Computed values

According to LDA, the (110) surface of GeSi2 in I41/amd (12.4 Å film, hydrogen-capped) has a CBM depth below vacuum of 3.75 eV.